gallium arsenide (F$\bar{4}$3m), ordered alloy formed by replacing 1 out of every 8 Ga atoms with Be, Ga$_7$BeAs$_8$ (F$\bar{4}$3m), uncharged cell, stretched in the [111] direction with all other strains free to relax by DFT-r2SCAN → shortest interatomic distance d(Be–As) at the highest stress for pairs that were neighbours before straining 2.27 Å, largest separation of initially neighbouring beryllium and arsenic atoms at the highest stress reached 2.84 Å, shortest interatomic distance d(Ga–As) at the highest stress for pairs that were neighbours before straining 2.46 Å, largest separation of initially neighbouring gallium and arsenic atoms at the highest stress reached 2.72 Å